First-principles data

PBEsol on r2SCAN+rVV10 geometries run on short-circuited Mo(110)/Hf0.5Zr0.5O2(001)/Mo(110) capacitor with a polar Pca2_1 film, 8 cation planes thick, ordered alloy, bcc Mo strained to fit the film, abrupt single-domain model, polarization counted from cubic fluorite, with 1/2 O removed and 1/2 N added for each outermost cation at its top interface (remark: not checked against measurements; such voltages were far off in lab checks, mostly with the wrong sign) finished: internal bias voltage at zero displacement field (top minus bottom electron barrier height) = -0.08 V
DFT (r2SCAN) run on Cu at the Σ3 (112)[1-10] symmetric tilt grain boundary (coherent twin) in bcc Mo, with 1.37 solute atoms per square nanometre (remark: this method missed its lab check) finished: minimum segregation energy over all sites, relative to the most stable bulk Mo site (negative if bound) = -0.32 eV
r2SCAN-D4//ωB97X-D3(BJ) run on gas-phase ion-pair formation e⁻ + Fe(CO)4(SMe2) → Fe(CO)4⁻ + Me2S⁺ + e⁻ (remark: not checked against measurements; the double hybrid and the other functionals disagree) finished: thermochemical threshold E_th(0 K) = 7.23 eV
r2SCAN+rVV10 run on Si(100)(2×1) with two F atoms per dimer (one on each Si), etch step (*Si)2(*SiF)SiF + HF(g) → (*Si)(*SiF)SiF2 + *SiH (HF breaking the Si-Si back bond; biaxially strained by +2%), 1.23 nm² supercell (remark: this method missed its lab check on barriers) finished: energy barrier from the adsorbed reactants to the transition state = 1.50 eV, barrier height relative to the separated reactants = 1.08 eV, back-reaction barrier = 1.99 eV